Compound  Symmetry  System  Method  Result
K2BC3N3  Fdd2  (010) surface, 13.3 Å film  DFT (PBEsol)  surface energy γ 0.19 J/m²
tetragonal AuAg2SiSe4  #121  -  DFT (PBEsol)  average DOS within approximately ±0.4 eV of the Fermi level 0.463 states/eV per atom
tetragonal NaAg2AsO4  #121  Bi_As, substituted fraction x = 1/4  DFT (r2SCAN)  lattice constant a 4.925 Å; cell length c 10.22 Å; average nearest-neighbor distance at the 4-coordinate dopant site 2.019 Å; change in cell volume per atom 3.007 %
orthorhombic ordered Ga0.25Al0.75Sb0.25P0.25As0.5  #38  -  LC-ωPBE  G_VRH 49.41 GPa; polycrystalline Young's modulus (Hill) 124.5 GPa; highest zone-center phonon frequency of the computed cell 426.2 1/cm; mixing energy relative to GaAl3P2As2 and GaAl3Sb2As2 in the Amm2 structure 11.63 meV/atom; Voigt-Reuss-Hill Poisson ratio ν_VRH 0.260; Vickers hardness predicted by an empirical model 7.461 GPa